Calculated properties

A substitutional Sb impurity in cubic C in Fd-3m (charge +1, no free-carrier scattering, 1e20 defects/cm³) was studied in HSE06 (partly with r2SCAN force constants) + T-matrix and Boltzmann transport (remark: the same calculation in r2SCAN missed its lab check on dopants that give free carriers; from a small supercell, whose images affect the defect strongly), where its phononic thermal conductivity kph at 200 K equals 681 W/m-K, its phononic thermal conductivity kph at 400 K equals 476 W/m-K and its phononic thermal conductivity kph at 600 K equals 437 W/m-K.